Simulation summary

r2SCAN+rVV10 gives the band of the Si-O stretch of OH bonded to Si and Zr (one mode per cell) at the reacting site after the step Zr-O-H* + HfCl4 → Zr-O-HfCl3* + HCl (earlier: ZrCl4 binds at O-H and loses Cl as HCl, then H2O replaces the grafted group's Cl with OH, releasing HCl (three times)) on α-cristobalite SiO2(101) with 4.9 single silanols per nm² (1.6 nm² cell) (remark: such values missed their lab check in r2SCAN+rVV10; the product may have lower forms; less sure, as it couples to atoms that were held) a harmonic wavenumber of 823 cm-1 and a harmonic wavenumber with D in place of H of 794 cm-1.